Q: What does hybrid DFT (HSE06) give for BeCd4Se3Te2 (space group Imm2) (at 1 GPa)?
A: The lowest optical phonon at the zone centre (negative if imaginary) is 28.95 cm⁻¹.

Task: estimate the hybrid DFT (HSE06) result for Cu2OSe (space group I-42d).
Answer: lowest optical phonon at the zone centre (negative if imaginary) -25.37 cm⁻¹

Task: estimate the PET-OMat-S (machine-learned potential) result for CaCoS₂O₈ (space group C2/m).
Answer: lowest optical phonon at the zone centre (negative if imaginary) 43.48 cm⁻¹

Task: estimate the DFT (r2SCAN) result for Al₂Se₅ (space group I4/m) (ε_biax = +1% in the (001) plane).
Answer: lowest optical phonon at the zone centre (negative if imaginary) 89.07 cm⁻¹, mean electronic relative permittivity 8.006, long-wavelength refractive index (mean over directions) 2.829 and birefringence (extraordinary less ordinary index) -0.711